Computed values

gas-phase dissociative electron attachment e⁻ + GaMe2(vinyl) → GaMe(vinyl)⁻ + CH3 / r2SCAN-D4//ωB97X-D3(BJ) (remark: not checked against measurements) / thermochemical threshold energy at 0 K 1.97 eV
gas-phase reaction Al(MeCp)I2 → AlHI2 + cyclo[C(CH2)CHCHCHCH] / RPBE//PBE0-D3(BJ) (remark: not checked against measurements) / reaction enthalpy at 298 K 145.7 kJ/mol
wurtzite ZnO (P63mc), N on O's site next to N on O's site, charge +1, spin 1/2, about C1 symmetry / HSE06 hybrid DFT (remark: this charge is never the stable one) / net spin on all the N atoms 0.80 electrons / net spin on all the O atoms 0.07 electrons / net spin on all the Zn atoms 0.14 electrons
interstitial O at the asymmetric 104° grain boundary (2 -3 5)/(-1 0 -1) in MnP-type NiSi, site ranked 19 of 156 from the most stable by a learned potential, 0.79 solute atoms per nm² / r2SCAN meta-GGA (remark: may depend on the cell's size) / shortest O-Si distance 1.68 Å / Bader charge of the O solute -1.61 e / Voronoi volume of the O solute 10.2 Å³
gas-phase dissociation InMeBr → InMe + Br / CCSD(T)//ωB97X-D3(BJ) (remark: not checked against measurements) / bond dissociation energy at 0 K 2.17 eV
splitting of chemisorbed CH2CH into adsorbed C2H2 and a hydrogen adatom on Si-terminated Mo3Si(110) / rev-vdW-DF2 (remark: not checked against measurements) / reaction energy (each species adsorbed separately) 0.33 eV
Al(110) + 17.8 O/nm² (adsorbed on the bare surface), reaction 1/2 O2(g) → O(surface), 0.90 nm² surface cell / rev-vdW-DF2//r2SCAN+rVV10 (remark: r2SCAN+rVV10 missed its lab check; a rebuilt layer, which a real surface needn't reach) / mean reaction energy (from zero up to this coverage) -4.87 eV / mean reaction energy (from 13.3 per nm² up to this coverage) -5.12 eV
homonuclear pair of neutral helium atoms in isolation, lowest electronic state found, relative to the separated-atom limit / scalar-relativistic ωB97M-V (remark: the same calculation in r2SCAN missed its lab check on noble gases' repulsion below 80 eV) / interaction energy (0.6 Å apart) 18.59 eV / interaction energy (0.7 Å apart) 12.77 eV / interaction energy (0.8 Å apart) 8.710 eV / interaction energy (0.9 Å apart) 5.899 eV / interaction energy (1 Å apart) 3.967 eV / interaction energy (1.1 Å apart) 2.650 eV
amorphous InGaZnO4 (cooled at 3 K/ps), O atom (bonded to 1 In, 1 Ga and 1 Zn; 2.89 Å from the defect) at an O vacancy (charge +2; the missing O was bonded to 1 In, 1 Ga and 2 Zn; nearest metals Zn at 2.2 Å, In at 2.5 Å, Ga at 2.7 Å, Zn at 3.0 Å and In at 3.5 Å) / HSE06 on r2SCAN geometries (remark: such values missed their lab check; a learned potential made the glass; includes a lasting rearrangement of the glass; the sign means little, as η is near 1) / quadrupole coupling C_Q of ¹⁷O 5.30 MHz
wurtzite AlN containing 16.7 at.% gadolinium relative to total cations, 0 GPa, Al40Gd8N48 quasirandom supercell, single configuration, one polar domain / DFT (PBEsol) (remark: the same calculation in r2SCAN+rVV10 missed its lab check) / piezoelectric constant d33 9.7 pm/V / piezoelectric constant d31 -4.3 pm/V / piezoelectric constant d15 -4.9 pm/V / piezoelectric constant d33,f of a clamped film (along c) 6.17 pm/V
clean Si(111)-2×2 with adatoms, band of the symmetric B-H stretch of BH2 bonded to Si (one mode per cell) at the reacting site after the step BH3(g) → BH2* + H* (at an adatom and the nearest rest atom (bare Si and bare Si)), 1.5 nm² cell / DFT (PBEsol) (remark: not checked against measurements; the product may have lower forms) / infrared intensity (per cell, field normal to the surface) 8.2 km/mol
hydrolytic cleavage of the Ge-Ge bond of GeH(OH)2-GeH3 in liquid water (cluster model for Ge), 3 additional explicit water molecules, pure water, direct pathway without an adduct / LC-ωPBE-D3(BJ)/SMD//B3LYP-D4 (remark: this method missed its lab check) / Gibbs energy of the reactant complex relative to the separated reactants (25 °C) 12.9 kJ/mol / Gibbs energy of the first transition state relative to the separated reactants (Ge-O forms, Ge-Ge breaks and H transfer, 25 °C) 159.9 kJ/mol / Gibbs energy of the intermediate relative to the separated reactants (with the bond broken and a new group on the center, 25 °C) 149.6 kJ/mol / Gibbs energy of the second transition state relative to the separated reactants (2 H transfers, 25 °C) 153.1 kJ/mol / Gibbs energy of the product complex relative to the separated reactants (25 °C) 9.2 kJ/mol
amorphous WO3 with 4.1 OH per nm² (a model of tungsten's native oxide), MoO2Cl2 adsorbed on a full inhibitor layer of acetic acid (bound by AcOH + OH* → C2H3O2* + H2O; 3.4 per nm²), 1.46 nm² cell / HSE06-D3(BJ)//r2SCAN+rVV10 (remark: not checked against measurements; one patch of a glass that a learned potential made) / molecular adsorption energy (negative if bound) -1.05 eV
the reaction CH3CO* → CH3* + CO* on Ni-terminated δ-Ni2Si(100) (axes b < a < c) / harmonic transition-state theory on rev-vdW-DF2 (remark: this method missed its lab check on barriers) / log10 of the forward rate constant in s⁻¹ (200 °C) 4.2 / log10 of the forward rate constant in s⁻¹ (300 °C) 5.9 / log10 of the forward rate constant in s⁻¹ (400 °C) 7.0 / log10 of the backward rate constant in s⁻¹ (300 °C, per site at unit coverages) 1.0
dissociative attachment process e + WSF → S⁻ + WF in the gas phase / CCSD(T)//ωB97X-D3(BJ) (remark: not checked against measurements) / thermochemical threshold energy at 0 K 3.67 eV
oxygen vacancy in amorphous indium–gallium–zinc oxide (In:Ga:Zn atomic ratio 5:1:3), independent structural model 2 with 168 atoms / r2SCAN + transition-state theory (remark: a learned potential made the glass; not checked against measurements; corrected for the glass's own relaxation) / log10 of the defect's diffusivity in cm²/s (charge +2, at 100 °C) -17.8 / log10 of the defect's diffusivity in cm²/s (charge +2, at 200 °C) -14.5 / log10 of the defect's diffusivity in cm²/s (charge +2, at 300 °C) -12.4 / log10 of the defect's diffusivity in cm²/s (charge +2, at 400 °C) -10.9